First-principles data

| Crystal | Space group | Case | Theory | Remark | Smallest-magnitude principal value of the ¹⁷⁷Hf hyperfine tensor [MHz] | Intermediate-magnitude principal value of the ¹⁷⁷Hf hyperfine tensor [MHz] | ¹⁷⁷Hf A-tensor eigenvalue of largest magnitude [MHz] |
|---|---|---|---|---|---|---|---|
| monoclinic HfO2 | P21/c | Sc on Hf's site next to W on Hf's site, charge -1, spin 1, about C1 symmetry, nucleus: Hf with 7 O at 2.04 to 2.24 Å, 3.41 Å from the atom with the most spin | HSE06 | hardly checked against measurements for such a metal; the isotropic part lacks core polarization | 5.20 | 5.51 | 5.95 |
| wurtzite AlN | P63mc, #186 | hafnium incorporated on the aluminum sublattice neighboring a vacant nitrogen site, charge 0, spin 1, about Cs symmetry, nucleus: Hf with 4 N at 2.07 to 2.90 Å, part of the defect and with the most spin | HSE06 | hardly checked against measurements for such a metal; the orbital term is left out, and may be large; the isotropic part lacks core polarization | 8.73 | 20.3 | 36.9 |